First-principles data

r²SCAN run on Mn at the bcc-Mo Σ17 (530)[001] symmetric tilt grain boundary, ground-state interstitial site, Γ = 1/0.87 atoms/nm² (remark: this method missed its lab check) finished: segregation energy from a substitutional site in bulk Mo (negative if bound) = 0.18 eV